First-principles data

At the r²SCAN level, Ga₂Ti₅N₃ (space group R3̄m, #166) shows a minimum anti-site pair energy of 3.80 eV.
According to r²SCAN, half-Heusler MnNiSb (space group F4̄3m, #216) (remark: another defect is cheaper) has a minimum anti-site pair energy of 2.00 eV.
At the r²SCAN level, YGe₃ (space group Cmcm, #63) shows a minimum anti-site pair energy of 2.79 eV.
According to r²SCAN+U, CoSb₂O₆ (space group P3̄1m, #162) has a minimum anti-site pair energy of 3.25 eV.
According to r²SCAN, β-Bi₂Ti₄O₁₁ has a minimum anti-site pair energy of 3.28 eV.
According to HSE06, Ba₂Cu₂HfSe₅ (space group C2/m, #12) (elements: metals) has a minimum anti-site pair energy of 1.15 eV.
According to r²SCAN, Lu₂TiO₅ (space group Pnma, #62) (elements: metals) has a minimum anti-site pair energy of 2.57 eV.
At the r²SCAN level, Zr3TaZn8 (space group R3m) shows a minimum anti-site pair energy of -0.13 eV.